Crystal & Method & Remark & Result \\
\hline
AlInN$_2$(110) [wurtzite (10-10)] on monoclinic HfO$_2$(10-1) & r2SCAN+rVV10 with HSE06 band edges & - & valence band offset ΔE$_v$ (positive if lower in HfO$_2$) 1.02 eV; conduction band offset ΔE$_c$ (positive if lower in HfO$_2$) -2.13 eV \\
ScVO$_4$(100) on HfSiO$_4$(100) & r2SCAN+rVV10 with HSE06 band edges & - & valence band offset ΔE$_v$ (positive if lower in HfSiO$_4$) 0.0983 eV; conduction band offset ΔE$_c$ (positive if lower in HfSiO$_4$) -3.05 eV \\
Pna21 ZnSiN2(100) on Pna21 ZnGeN2(100) & r2SCAN+rVV10 with HSE06 band edges & - & valence band offset ΔE$_v$ (positive if lower in ZnGeN$_2$) -0.439 eV; conduction band offset ΔE$_c$ (positive if lower in ZnGeN$_2$) 1.18 eV \\
Li$_2$S(111) on Ge$_2$As$_2$Te$_5$(0001) & r2SCAN+rVV10 with HSE06 band edges & - & valence band offset ΔE$_v$ (positive if lower in Ge$_2$As$_2$Te$_5$) -1.15 eV; conduction band offset ΔE$_c$ (positive if lower in Ge$_2$As$_2$Te$_5$) 2.72 eV \\
LaOF(100) on polar orthorhombic ZrO$_2$(110) & r2SCAN+rVV10 with HSE06 band edges & - & valence band offset ΔE$_v$ (positive if lower in ZrO$_2$) -0.216 eV; conduction band offset ΔE$_c$ (positive if lower in ZrO$_2$) 0.676 eV \\
P63/m Si3N4(11-20) on F-43m ZnTe(110) & r2SCAN+rVV10 with HSE06 band edges & - & valence band offset ΔE$_v$ (positive if lower in ZnTe) -2.47 eV; conduction band offset ΔE$_c$ (positive if lower in ZnTe) 1.29 eV \\
AlN(10-10) on t-HfO$_2$(001), lattice match 4 & r2SCAN+rVV10 with HSE06 band edges & - & valence band offset ΔE$_v$ (positive if lower in HfO$_2$) 1.99 eV; conduction band offset ΔE$_c$ (positive if lower in HfO$_2$) 1.33 eV \\
MoO$_3$(100) on hexagonal MoS$_2$(0001) & r2SCAN+rVV10 with HSE06 band edges & - & valence band offset ΔE$_v$ (positive if lower in MoS$_2$) -2.30 eV; conduction band offset ΔE$_c$ (positive if lower in MoS$_2$) -0.544 eV \\
Rb$_2$SnCl$_6$(111) on Rb$_2$TeCl$_6$(111) & r2SCAN+rVV10 with HSE06 band edges & - & valence band offset ΔE$_v$ (positive if lower in Rb$_2$TeCl$_6$) -1.25 eV; conduction band offset ΔE$_c$ (positive if lower in Rb$_2$TeCl$_6$) -0.550 eV \\
Fm-3m CaSe(100) on P63/mmc YCuO2(11-20) & r2SCAN+rVV10 with HSE06 band edges & - & valence band offset ΔE$_v$ (positive if lower in YCuO$_2$) 1.19 eV; conduction band offset ΔE$_c$ (positive if lower in YCuO$_2$) 0.105 eV \\
BaZrO$_3$(110) on ZrOS(110) & r2SCAN+rVV10 with HSE06 band edges & - & valence band offset ΔE$_v$ (positive if lower in ZrOS) -1.42 eV; conduction band offset ΔE$_c$ (positive if lower in ZrOS) -0.222 eV \\
KI(100) on ZnO(10-10) & r2SCAN+rVV10 with HSE06 band edges & - & valence band offset ΔE$_v$ (positive if lower in ZnO) -0.245 eV; conduction band offset ΔE$_c$ (positive if lower in ZnO) 1.94 eV \\
NaCl(100) on Si(110), lattice match 3 & r2SCAN+rVV10 with HSE06 band edges & - & valence band offset ΔE$_v$ (positive if lower in Si) -2.39 eV; conduction band offset ΔE$_c$ (positive if lower in Si) 3.18 eV \\
MgO(100) on ZrGeO$_4$(112), lattice match 2 & r2SCAN+rVV10 with HSE06 band edges & - & valence band offset ΔE$_v$ (positive if lower in ZrGeO$_4$) 0.988 eV; conduction band offset ΔE$_c$ (positive if lower in ZrGeO$_4$) 1.86 eV \\
LaYO$_3$(100) on CoCr$_2$O$_4$(110) & r2SCAN+rVV10 with HSE06 band edges & - & valence band offset ΔE$_v$ (positive if lower in CoCr$_2$O$_4$) -1.76 eV; conduction band offset ΔE$_c$ (positive if lower in CoCr$_2$O$_4$) 0.743 eV \\
orthorhombic SrZrO$_3$(010) on LaSF(001) & r2SCAN+rVV10 with HSE06 band edges & - & valence band offset ΔE$_v$ (positive if lower in LaSF) -1.18 eV; conduction band offset ΔE$_c$ (positive if lower in LaSF) 1.77 eV \\
CaSO$_4$(001) on CaF$_2$(111) & r2SCAN+rVV10 with HSE06 band edges & - & valence band offset ΔE$_v$ (positive if lower in CaF$_2$) 1.15 eV; conduction band offset ΔE$_c$ (positive if lower in CaF$_2$) -0.122 eV \\
SrF$_2$(110) on CuBSe$_2$(101) & r2SCAN+rVV10 with HSE06 band edges & - & valence band offset ΔE$_v$ (positive if lower in CuBSe$_2$) -4.61 eV; conduction band offset ΔE$_c$ (positive if lower in CuBSe$_2$) 2.12 eV \\
BaF$_2$(110) on RbTmS$_2$(10-14) & r2SCAN+rVV10 with HSE06 band edges & 4f levels left out & valence band offset ΔE$_v$ (positive if lower in RbTmS$_2$) -5.21 eV; conduction band offset ΔE$_c$ (positive if lower in RbTmS$_2$) 0.443 eV \\
KMgF$_3$(100) on rhombohedral BaTiO$_3$(11-20), lattice match 2 & r2SCAN+rVV10 with HSE06 band edges & - & valence band offset ΔE$_v$ (positive if lower in BaTiO$_3$) -2.53 eV; conduction band offset ΔE$_c$ (positive if lower in BaTiO$_3$) 3.60 eV \\
RbF(100) [Fm-3m] on a LiCoO2(10-14) [R-3m] substrate & r2SCAN+rVV10 with HSE06 band edges & - & valence band offset ΔE$_v$ (positive if lower in LiCoO$_2$) -3.64 eV; conduction band offset ΔE$_c$ (positive if lower in LiCoO$_2$) -0.155 eV \\
In$_6$S$_7$(001) on MoO$_3$(100) & r2SCAN+rVV10 with HSE06 band edges & - & valence band offset ΔE$_v$ (positive if lower in MoO$_3$) 2.82 eV; conduction band offset ΔE$_c$ (positive if lower in MoO$_3$) 0.327 eV \\
cubic CuI(110) on ZnTe(110) & r2SCAN+rVV10 with HSE06 band edges & - & valence band offset ΔE$_v$ (positive if lower in ZnTe) -0.0671 eV; conduction band offset ΔE$_c$ (positive if lower in ZnTe) 0.455 eV \\
LaCuOSe(100) on LaOS(201) & r2SCAN+rVV10 with HSE06 band edges & - & valence band offset ΔE$_v$ (positive if lower in LaOS) 0.213 eV; conduction band offset ΔE$_c$ (positive if lower in LaOS) 0.324 eV \\